Simulation summary

At the r2SCAN ΔSCF level, an O atom (neighbours In at 2.10 Å (which has 5 O), In at 2.18 Å (6 O), In at 2.25 Å (5 O), In at 2.32 Å (5 O); 1.45 Å from the defect) at an O vacancy holding one H (charge -1; as H on metal; the missing O was bonded to 3 In and 1 Zn; nearest metals Zn at 1.7 Å, In at 2.1 Å, In at 2.4 Å, In at 2.5 Å and In at 3.5 Å) in amorphous In-Ga-Zn-O (In:Ga:Zn = 3:1:2) (remark: not checked against measurements; a learned potential made the glass; it may ionize in a larger cell; metals trap two of the electrons, and in HSE06 such forms are almost never as stable as charge +1; without the cell's charged background, about 0.2 eV higher per unit of positive charge) shows an O 1s core-level shift (CLS) from the mean O binding energy in the pristine film of -0.51 eV. At the HSE06 ΔSCF level, an O atom (bonded to 1 H at 0.97 Å and 2 Si at 1.73 to 1.89 Å; bonded to the added H; 0.9 Å into the amorphous SiO2 from the interface) at interstitial H (charge +1; 1.4 Å into the amorphous SiO2 from the interface) in a stack of SiO2 on Si0.75Ge0.25(001) strained to Si (remark: atoms' shifts narrowly missed their lab check; one small model of the interface; the alloy is an ordered stand-in) shows an O 1s binding energy shift relative to the average inside the defect-free amorphous SiO2 of 2.41 eV. According to PBEsol ΔSCF on HSE06 geometries, an O atom (bonded to 1 Si at 1.61 Å and 1 Hf at 1.93 Å with an angle of 169°; 0.7 Å into the amorphous HfSiO4 from the interface) in a stack of HfSiO4/Si(001) interface (remark: atoms' shifts narrowly missed their lab check; one small model of the interface) has a ΔBE(O 1s) vs. the amorphous HfSiO4 interior mean of -0.76 eV, an initial-state shift ΔEB of the O 1s level relative to its mean in the interior of the amorphous HfSiO4 of -0.21 eV and an O 1s binding-energy shift due to final-state effects (reference: average line inside the amorphous HfSiO4 film) of -0.55 eV. According to PBEsol ΔSCF on HSE06 geometries, an O atom (bonded to 2 Si at 1.63 Å with an angle of 131°; 4.9 Å from the defect's centre; 5.5 Å into the amorphous SiO2 from the interface) at an O vacancy (charge 0; 3.0 Å into the amorphous SiO2 from the interface) in a stack of amorphous SiO2 film on amorphous InGaZnO4 (remark: atoms' shifts narrowly missed their lab check; one small model of the interface) has a XPS binding-energy shift of O 1s from the same atom's defect-free value of -0.04 eV, an initial-state part of the defect-induced O 1s BE shift (same atom, with vs. without the defect) of -0.04 eV and an O 1s chemical shift due to final-state effects, relative to the same atom in the defect-free system of 0.00 eV. According to HSE06 ΔSCF on r2SCAN geometries, an O atom (of a hydroxyl; neighbours Ga at 1.88 Å (which has 4 O), Ga at 1.99 Å (5 O); H at 0.974 Å; 0.97 Å from the defect) at an O vacancy holding two H (charge +2; as one H on metal and a hydroxyl; the missing O was bonded to 3 Ga; nearest metals Ga at 1.8 Å, Ga at 1.9 Å, Ga at 2.2 Å, Ga at 3.4 Å and Ga at 3.7 Å) in a-GaZnO (Ga:Zn = 5:1) (remark: a learned potential made the glass; without the cell's charged background, about 0.2 eV higher per unit of positive charge) has an O 1s core-level shift (CLS) from the mean O binding energy in the pristine film of 1.69 eV. According to HSE06 ΔSCF on r2SCAN geometries, oxygen-site nitrogen in monoclinic hafnium oxide (charge -1, on the O site with 4 Hf at 2.14 to 2.25 Å, atom: O with 3 Hf at 2.02 to 2.15 Å and 1 N at 2.57 Å, 2.6 Å from the defect) (remark: such values missed their lab check) has an O 1s core-level shift relative to the same site in the perfect crystal of -0.40 eV and an O 1s core-level binding energy shift relative to the average over O sites in the perfect crystal of -0.66 eV. According to PBEsol ΔSCF on r2SCAN geometries, an O atom (bonded to 3 Hf at 2.13 to 2.25 Å and 1 Ti at 2.31 Å; 2.4 Å into the amorphous HfO2 from the electrode's outer plane) in a stack of amorphous HfO2 sandwiched between Ti3AlC(001) electrodes (remark: atoms' shifts narrowly missed their lab check; one small model of the interface; the stack's own moments are left out; the shift's zero is unsure by a few tenths of an eV) has an O 1s peak shift toward higher binding energy from the average position in a-HfO2 at 3 to 5.5 Å from the metal surface of -0.03 eV, an initial-state O 1s core-level BE shift (zero at the mean line 3–5.5 Å from the metal in amorphous HfO2) of 0.44 eV and an electronic relaxation contribution to the O 1s BE shift vs. the average over oxygen atoms 3 to 5.5 Å from the metal in amorphous HfO2 of -0.47 eV. At the r2SCAN ΔSCF on r2SCAN+rVV10 geometries level, an O atom (bonded to C and Si; one of 3 alike) of intact adsorbed Si(OEt)4 on pristine (0001) facet of α-phase Al2O3 (surface coverage 0.73 nm⁻²) (remark: not checked against measurements) shows an O 1s core-electron binding energy shift (ΔCEBE) relative to O bonded to C and Si in the free TEOS molecule of 0.47 eV, an initial-state part of the O 1s shift (relative to O bonded to C and Si in gaseous Si(OEt)4) of 1.30 eV and a final-state (screening) part of the O 1s shift (relative to O bonded to C and Si in gaseous Si(OEt)4) of -0.83 eV. According to HSE06 ΔSCF on r2SCAN geometries, a carbon–hydrogen defect pair (C(O)–H(i)) in α-quartz silica (charge +1, atom: O with 2 Si at 1.61 to 1.64 Å, 2.6 Å from the defect) (remark: such values missed their lab check) has an EB(O 1s) − EB(O 1s, perfect crystal) of 1.05 eV. According to PBEsol ΔSCF on HSE06 geometries, an O atom (bonded to 2 Si at 1.63 to 1.69 Å with an angle of 117°; 3.3 Å from the defect's centre; 0.5 Å into the Si from the interface) at a Si dangling bond (backed by three Si, a model of the Pb1 centre) (charge 0; spin moment 1 μB; 1.0 Å into the Si from the interface) in a stack of Si(001)–SiO2 interface subjected to a biaxial compression of 1.5% (remark: atoms' shifts narrowly missed their lab check; one small model of the interface; the mean of any spin-split line; includes this model's interface dipole) has an O 1s binding energy shift relative to the average inside the defect-free amorphous SiO2 of -1.63 eV. According to r2SCAN ΔSCF, an O atom (neighbours In at 2.08 Å (which has 5 O), In at 2.11 Å (5 O), In at 2.11 Å (6 O)) in amorphous In-Ga-Zn-O (In:Ga:Zn = 2:1:2) (defect-free quenched configuration #2) (remark: not checked against measurements; a learned potential made the glass) has an O 1s core-level shift (CLS) from the mean O binding energy in the pristine film of -0.63 eV. At the LAK ΔSCF on r2SCAN geometries level, an O atom (neighbours Ga at 1.84 Å (which has 4 O), Zn at 2.06 Å (5 O), Zn at 2.08 Å (5 O), Zn at 2.15 Å (4 O)) in amorphous In-Ga-Zn oxide (In:Ga:Zn = 1:1:2) (defect-free, quenched sample 3) (remark: not checked against measurements; a learned potential made the glass) shows an O 1s core-level shift (CLS) from the mean O binding energy in the pristine film of 0.05 eV.